compound  symmetry  case  method  remark  result
rhombohedral BaGe7P12  R-3, #148  -  r²SCAN+SOC  The undoped crystal's own electrons and holes change the coefficient by 10 μV/K or more up to 10¹⁸ per cm³ at 900 K, and the second set's often at heavier doping and lower temperature too. Those values hang on the gap, and on giving electrons and holes the same relaxation time. r2SCAN usually makes a gap too narrow. HSE06 gives these bands a gap of 1.62 eV  undoped Seebeck coefficient (a, 900 K) 164 μV/K; undoped Seebeck coefficient (c, 900 K) 27 μV/K
hexagonal CsMo3S3  P63/m, #176  -  HSE06+SOC  -  undoped Seebeck coefficient (a, 300 K) 17 μV/K; undoped Seebeck coefficient (a, 600 K) 15 μV/K; undoped Seebeck coefficient (a, 900 K) -4 μV/K; undoped Seebeck coefficient (c, 300 K) 0 μV/K; undoped Seebeck coefficient (c, 600 K) -2 μV/K; undoped Seebeck coefficient (c, 900 K) -2 μV/K
cubic HgCd3Te4  P-43m, #215  p-type transport  HSE06+SOC  -  Seebeck coefficient at 300 K (doping 1e+18 per cm³) 452 μV/K; Seebeck coefficient at 300 K (doping 1e+19 per cm³) 259 μV/K; Seebeck coefficient at 300 K (doping 1e+20 per cm³) 98 μV/K; Seebeck coefficient at 300 K (doping 1e+21 per cm³) 28 μV/K
monoclinic Cu2CdGeTe2S2  C2, #5  p-type transport  HSE06+SOC  -  Seebeck coefficient at 300 K (doping 1e+18 per cm³) 404 μV/K; Seebeck coefficient at 300 K (doping 1e+19 per cm³) 221 μV/K; Seebeck coefficient at 300 K (doping 1e+20 per cm³) 109 μV/K; Seebeck coefficient at 300 K (doping 1e+21 per cm³) 56 μV/K
monoclinic LuMoO4  C2/c, #15  at a temperature of 300 K  r²SCAN+U  -  cubic forces at classical thermal displacements percent of harmonic 15; four phonon percent of heat carrying phonons scattering 4; tunnelling percent of conductivity 5
orthorhombic NaGe2N3  Cmc21, #36  -  DFT-r2SCAN  signs depend on the cell's orientation  second-harmonic coefficient (d31) 4.92 pm/V; second-harmonic coefficient (d33) -4.91 pm/V; second-harmonic coefficient (d32) 2.21 pm/V
monoclinic CaMn2Bi2  P21/m, #11  at a temperature of 300 K  DFT-r2SCAN  -  frequency below which heat is carried in 100 nm grains (50%) 35 cm-1; frequency below which heat is carried in 100 nm grains (90%) 63 cm-1
trigonal AgRuTeO6  P-31c, #163  at a temperature of 600 K  DFT-r2SCAN  -  median free path (heat carriers) 10 nm; median speed (heat carriers) 2.5 km/s; median lifetime (heat carriers) 4.1 ps